{"compound": "clean (010) facet of β-Ga2O3", "system": "reaction GaCl3(PMe3)* + PMe3(g) → GaCl3(PMe3)2* at a top Ga atom (originally bonded to 3 O), surface area of 1.37 nm² per cell", "method": "RPBE//r²SCAN+rVV10", "remark": "not checked against measurements; a state may be metastable; the surface is metastable, as it has a lower form", "reaction energy of the ligand's uptake [eV]": 0.86}
{"compound": "a-Al2O3 with an areal fluorine density of 7.2×10¹⁴ cm⁻²", "system": "reaction AlI* + F* + SiI4(g) → AlI2* + SiFI3(g) at a top Al atom (originally bonded to 2 O and 2 F), surface area of 1.11 nm² per cell", "method": "rev-vdW-DF2//r²SCAN+rVV10", "remark": "not checked against measurements; a state may be metastable; one patch of a glass that a learned potential made; the surface is metastable, as it has a lower form", "reaction energy of the ligand's uptake [eV]": -0.03}
{"compound": "(100) ScF3 at the fivefold site", "system": "reaction Sc* + F* + HNMe2(g) → Sc(NMe2)* + HF(g) at a top Sc atom (originally bonded to 5 F), surface area of 1.62 nm² per cell", "method": "RPBE//r²SCAN+rVV10", "remark": "not checked against measurements; a state may be metastable", "reaction energy of the ligand's uptake [eV]": 1.74}
{"compound": "fluorinated bixbyite In2O3(111) with 3.4 F/nm²", "system": "reaction In(HCOO)2* + F* + HCOOH(g) → In(HCOO)3* + HF(g) at a top In atom (originally bonded to 3 O and 3 F), surface area of 1.78 nm² per cell", "method": "HSE06-D3(BJ)//r²SCAN+rVV10", "remark": "not checked against measurements; a state may be metastable", "reaction energy of the ligand's uptake [eV]": -0.04}
{"compound": "amorphous AlF3 model", "system": "reaction AlI* + F* + HI(g) → AlI2* + HF(g) at a top Al atom (originally bonded to 5 F), surface area of 1.39 nm² per cell", "method": "r²SCAN+rVV10", "remark": "not checked against measurements; one site of one small amorphous model", "reaction energy of the ligand's uptake [eV]": 0.70}
{"compound": "amorphous HfO2 with 6.7 F per nm²", "system": "reaction HfBr2* + F* + SiBr4(g) → HfBr3* + SiFBr3(g) at a top Hf atom (originally bonded to 5 F and 1 O), 1.19 nm² cell", "method": "ωB97M-V//r²SCAN+rVV10", "remark": "not checked against measurements; a state may be metastable; one patch of a glass that a learned potential made; the surface is metastable, as it has a lower form", "reaction energy of the ligand's uptake [eV]": -0.29}
{"compound": "a-SiO2 with an areal fluorine density of 4.1×10¹⁴ cm⁻²", "system": "reaction Si* + F* + HBr(g) → SiBr* + HF(g) at a top Si atom (originally bonded to 3 O and 1 F), surface area of 1.45 nm² per cell", "method": "rev-vdW-DF2//r²SCAN+rVV10", "remark": "not checked against measurements; one patch of a glass that a learned potential made", "reaction energy of the ligand's uptake [eV]": 0.60}
{"compound": "β-phase ZrF4(100) with a single added ZrF4 unit", "system": "reaction Zr* + F* + Si(CH3)3(OCH3)(g) → Zr(OCH3)* + SiF(CH3)3(g) at the added Zr atom (originally bonded to 6 F), surface area of 1.54 nm² per cell", "method": "HSE06-D3(BJ)//r²SCAN+rVV10", "remark": "not checked against measurements; a state may be metastable", "reaction energy of the ligand's uptake [eV]": -0.49}
{"compound": "amorphous HfF4", "system": "reaction Hf(NH3)* + NH3(g) → Hf(NH3)2* at a top Hf atom (originally bonded to 6 F), 1.39 nm² cell", "method": "ωB97M-V//r²SCAN+rVV10", "remark": "not checked against measurements; one site of one small amorphous model", "reaction energy of the ligand's uptake [eV]": -1.12}
{"compound": "(0001) surface of LaF3", "system": "reaction La* + PMe3(g) → La(PMe3)* at a top La atom (originally bonded to 9 F), surface area of 1.33 nm² per cell", "method": "RPBE//r²SCAN+rVV10", "remark": "not checked against measurements", "reaction energy of the ligand's uptake [eV]": -0.11}
{"compound": "HfF4(100)", "system": "reaction Hf(PMe3)* + PMe3(g) → Hf(PMe3)2* at a top Hf atom (originally bonded to 6 F), 1.52 nm² cell", "method": "ωB97M-V//r²SCAN+rVV10", "remark": "not checked against measurements; a state may be metastable", "reaction energy of the ligand's uptake [eV]": -0.55}
{"compound": "(01-12) GaF3 at the fivefold site", "system": "reaction Ga* + F* + HNMe2(g) → Ga(NMe2)* + HF(g) at a top Ga atom (originally bonded to 5 F), surface area of 2.01 nm² per cell", "method": "r²SCAN+rVV10", "remark": "not checked against measurements; a state may be metastable; a structure isn't fully relaxed; its electronic state is in doubt", "reaction energy of the ligand's uptake [eV]": 1.49}